First-principles data

r2SCAN predicts that monoclinic MgCd4S3TeSe in Cm has a ΔE_mix vs. Cm Cd4MgS3Te2 and Cm Cd4MgS3Se2 of 6.784 meV atom⁻¹.